Simulation summary

r²SCAN+U run on Sr₇Cu₈TiO₁₆ in No. 139 finished: volume per atom = 12.8 Å³/atom
RPBE run on Mn₁₃Fe₃ in No. 38, (011) face finished: DFT-RPBE adsorption energy Ead of molecularly adsorbed N₂ = -0.73 eV
a fit to the RPA's screening (on r²SCAN's bands) run on KCOF3 in P21/c finished: screening parameter μ = 1.48 Å⁻¹
r²SCAN+rVV10 run on Bi2Nb3S6 in P63/mcm finished: net magnetic moment μ = 0.00 μ_B/atom
r²SCAN+rVV10 run on Ni₅Pt₄ in No. 139 finished: maximum magnetic moment on an individual atom = 1.02 Bohr magnetons, saturation magnetisation μ_0M_s = 0.60 T, absolute spin polarisation at the Fermi level = 75 %, min(E_non-FM) − EFM = 43 meV per magnetic atom
r²SCAN+U+rVV10 run on Cu3SiO4 in Cccm finished: net magnetic moment μ = 0.00 μ_B/atom
a fit to the RPA's screening (on r²SCAN's bands) run on Ga₇SbSe₂₀ in No. 8 finished: screening parameter μ = 1.18 Å⁻¹
r2SCAN meta-GGA run on Ag2HgGeTeSe3 in P1 finished: E_form = -0.22 eV per atom